DFT results

Within PBEsol+DMFT, cubic RuTe2 (at 1 GPa) is found to have a largest persistent d-electron local moment in the paramagnet of 0.032 μ_B and a largest instantaneous d-shell magnetic moment of 1.332 μ_B.
Within PBEsol+DMFT, CaMn2NP in Cmcm is found to have a largest persistent d-electron local moment in the paramagnet of 1.081 μ_B, a largest instantaneous d-shell magnetic moment of 2.232 μ_B and an effective mass enhancement of 2.365.
TaPd2 in Cmcm was studied in PBEsol+DMFT, where its largest persistent d-electron local moment in the paramagnet equals 0.014 μ_B, its largest instantaneous d-shell magnetic moment equals 0.815 μ_B and its effective mass enhancement equals 1.014.
Within PBEsol+DMFT, TiSnS2Te2 in P3m1 (on the lattice of ZrSnS2Te2) is found to have a largest persistent d-electron local moment in the paramagnet of 0.050 μ_B, a largest instantaneous d-shell magnetic moment of 1.470 μ_B and an effective mass enhancement of 1.029.
Cs2FeF5 in P4/mmm was studied in PBEsol+DMFT, where its largest persistent d-electron local moment in the paramagnet equals 4.801 μ_B and its largest instantaneous d-shell magnetic moment equals 4.819 μ_B.
Within PBEsol+DMFT, rutile NbO2 is found to have a largest persistent d-electron local moment in the paramagnet of 0.143 μ_B, a largest instantaneous d-shell magnetic moment of 1.442 μ_B and an effective mass enhancement of 1.166.
Fe2CoSi in F-43m (on the lattice of Fe2CoGe) was studied in PBEsol+DMFT, where its largest persistent d-electron local moment in the paramagnet equals 2.506 μ_B and its largest instantaneous d-shell magnetic moment equals 2.724 μ_B.
Within PBEsol+DMFT, Pd3FeAg2 in P4/mmm is found to have a largest persistent d-electron local moment in the paramagnet of 2.929 μ_B and a largest instantaneous d-shell magnetic moment of 3.039 μ_B.